Simulation summary

| Formula | Case | Method | Remark | Quadrupole coupling C_Q of ¹⁷O [MHz] | Field-gradient asymmetry η |
|---|---|---|---|---|---|
| amorphous InGaZnO4 with a low mass density of 5.53 g cm⁻³ | O atom (bonded to 2 In and 1 Ga; to 3 In and 1 Zn without the defect; 2.13 Å from the defect) at an O vacancy (charge +2; the missing O was bonded to 3 In and 1 Ga; nearest metals In at 1.7 Å, Ga at 2.5 Å, In at 2.5 Å, In at 2.6 Å and Zn at 3.0 Å) | r²SCAN | such values missed their lab check; a learned potential made the glass; includes a lasting rearrangement of the glass | 2.16 | 0.21 |